In4BrClI2 (space group No. 8)
functional: HSE06
theoretical direct gap Eg,dir: 1.432 eV

sulphur (S) (space group No. 152)
functional: r2SCAN
B0: 12 GPa
observed: S (orthorhombic, Fddd): bulk modulus 7.7 GPa